Simulation summary

Compound & Space group & System & Method & Remark & Result \\
\hline
chromium(V) fluoride & No. 57 & substitutional Mn impurity at the Cr site, 1 in 4 & HSE06 & doubtful: it includes the strain energy of another functional's geometry & substitution energy E$_{sub}$ 2.17 eV \\
Hg$_{19}$Rb$_5$ & No. 87 & substitutional Au impurity at the Hg site (4-fold site), 1 in 19 & r2SCAN & - & DOS near E$_F$ (about ±0.4 eV) 0.324 states/eV per atom \\
MoTa$_2$W & No. 123 & - & PBEsol & - & V/N 16.4 Å³/atom \\
Ba$_2$N$_3$Nb (001) surface & No. 15 & 6.6 Å film & PBEsol & - & computed band gap E$_g$ 1.88 eV \\